Computed values

[PET-OMat-S (machine-learned potential)] orthorhombic UFe2B6 in Immm, orthorhombic, selenium at the boron position (3-fold site), 1 in 18: ΔE_sub = 5.33 eV
[r2SCAN+SOC] alpha-SnS, arsenic at the sulfur position, 1 in 16 (remark: doubtful: it includes the strain energy of another functional's geometry): ΔE_sub = 1.67 eV
[DFT-HSE06] LaCoAl in Pbcm, Ir substituting for Co, 1 in 8 (remark: doubtful: it relaxed to a cell whose proportions differ from the given one's by over 8%): ΔE_sub = -2.19 eV
[DFT-r2SCAN] hexagonal LiO in P6_3/mmc, hexagonal, magnesium at the lithium position (site 2 of 2), 1 in 16: ΔE_sub = 0.11 eV
[DFT-PBEsol] trigonal Zr2PdNi3Al2 in P3m1, trigonal, germanium at the aluminum position (next to 3 Ni and 3 Pd), 1 in 8: ΔE_sub = -0.05 eV
[r2SCAN+D3(BJ)-ATM] monoclinic CdGePAs in C2, monoclinic, indium at the germanium position, 1 in 10: ΔE_sub = 0.21 eV
[DFT-PBEsol] A15 Nb3Ir, lutetium at the niobium position, 1 in 24 (remark: doubtful): ΔE_sub = 0.66 eV
[PET-OMat-S (machine-learned potential)] rhombohedral perovskite KNbO3, selenium at the niobium position, 1 in 9: ΔE_sub = 7.49 eV
[DFT-HSE06] triclinic Ca2NiTe4O10Cl2 in P-1, triclinic, bismuth at the tellurium position (4-fold site), 1 in 8: ΔE_sub = 1.05 eV
[PET-OMAD-S (machine-learned potential)] tetragonal AgCuInGaSe4 in I-4, tetragonal, mercury at the indium position, 1 in 4: ΔE_sub = 0.91 eV
[BEEF-vdW] tetragonal Ir3Pt in P4/mmm, tetragonal, iron at the platinum position, 1 in 8: ΔE_sub = -0.46 eV
[DFT-HSE06] hexagonal Y5Ge3 in P6_3/mcm, hexagonal, hafnium at the yttrium position (8-fold site), 1 in 20: ΔE_sub = 0.84 eV